cubic ordered NbMnNiAl0.75Ga0.25 (P-43m, cubic) | DFT-HSE06 (remark: doubtful: it includes the strain energy of another functional's geometry) | ΔH_mix relative to NbMnNiAl (F-43m) and NbMnNiGa (F-43m) -0.268 meV per atom
cubic ordered NbMnNiAl0.25Ga0.75 (P-43m, cubic) | HSE12 (remark: doubtful: it includes the strain energy of another functional's geometry) | ΔH_mix relative to NbMnNiAl (F-43m) and NbMnNiGa (F-43m) -0.278 meV per atom
tetragonal ordered NbMnNiAl0.5Ga0.5 (P-4m2, tetragonal) | r²SCAN-L (remark: doubtful: it includes the strain energy of another functional's geometry) | ΔH_mix relative to NbMnNiAl (F-43m) and NbMnNiGa (F-43m) -0.258 meV per atom